B2 CaCd
functional: PET-MAD-S 1.6 (machine-learned potential)
ΔE relative to Pnma: -49.06 meV atom⁻¹

PdGe (space group No. 216)
functional: PET-OMAD-S (machine-learned potential)
ΔE relative to Pnma: 586.9 meV atom⁻¹

zinc-blende VS
functional: optPBE-vdW
remark: doubtful: it includes the strain energy of another functional's geometry
ΔE relative to Pnma: 282.2 meV atom⁻¹

LiVPO5 (space group No. 12)
functional: LDA
remark: doubtful: it includes the strain energy of another functional's geometry
ΔE relative to Pnma: 106.4 meV atom⁻¹

CSe2 (space group No. 33)
functional: PET-OMat-S (machine-learned potential)
remark: doubtful: it includes the strain energy of another functional's geometry
ΔE relative to Pnma: 0.19 meV atom⁻¹

CO2 (space group No. 136)
functional: HSE06+D3
ΔE relative to Pnma: -4.69 meV atom⁻¹

CsPbBr3 (space group No. 140)
functional: GGA-PBEsol
ΔE relative to Pnma: 7.85 meV atom⁻¹

IrGe (space group P63/mmc)
functional: WC
remark: doubtful: it includes the strain energy of another functional's geometry
ΔE relative to Pnma: 59.15 meV atom⁻¹

tetragonal CaTiO3
functional: rigid-ion Morse (force field)
ΔE relative to Pnma: 10.73 meV atom⁻¹

CsCl-type IrGa (space group No. 221)
functional: HSE
remark: doubtful: it includes the strain energy of another functional's geometry
ΔE relative to Pnma: -159.6 meV atom⁻¹

SnBr2 (space group P-3m1)
functional: r2SCAN+rVV10
ΔE relative to Pnma: 50.29 meV atom⁻¹

ZrGe (space group No. 194), starting from the NiAs-type structure
functional: LAK
remark: doubtful: it includes the strain energy of another functional's geometry
ΔE relative to Pnma: 225.1 meV atom⁻¹